Calculations on rhombohedral KNbO3 (R3m) (+0.5% biaxial strain in the (10-10) plane) with PBEsol yield a calculated smallest direct gap of 2.944 eV.